RuPd15B8 (space group Cm, No. 8) was studied in DFT (r2SCAN), where its shear modulus equals 51 GPa and its Young's modulus equals 139 GPa. defect chalcopyrite CdAl2Se4 was studied in r²SCAN+rVV10, where its shear modulus equals 21 GPa and its Young's modulus equals 55 GPa.